Simulation summary

According to DFT (r2SCAN), an interstitial C atom at the Σ5 (310)[001] symmetric tilt boundary of fluorite-structured NiSi2 (solute in its most stable interstitial site, area per solute 0.92 nm²) (remark: not checked against measurements) has a solute segregation energy from a bulk interstitial position in NiSi2 (negative for binding) of -2.35 eV.
According to DFT (r2SCAN), interstitial C at the metastable form of the coincidence interface of Si-terminated NiSi2(111) with O-terminated α-quartz SiO2(0001) (one solute atom per 0.88 nm², matched at 7:4 surface cells, rotated by 19.1°, SiO2 strained by 2.4% and 2.4%) (remark: not checked against measurements; an idealized interface, with no sites tried inside the SiO2; the partner has distorted; the clean interface may be only metastable) has a lowest segregation energy relative to an interstitial site in bulk NiSi2 (negative = favored) of -2.59 eV.
At the DFT (r2SCAN) level, H interstitial at the coincidence-site interface between Si-terminated NiSi2(111) and Ta-terminated WC-type TaN(0001) (ground-state interstitial site, one solute per 0.88 nm² of interface, 7:12 surface-cell match, rotation angle 10.9°, TaN under -1% and -1% in-plane strain) (remark: not checked against measurements; an idealized interface, with no sites tried inside the TaN) shows a solute segregation energy from a bulk interstitial position in NiSi2 (negative for binding) of -1.95 eV.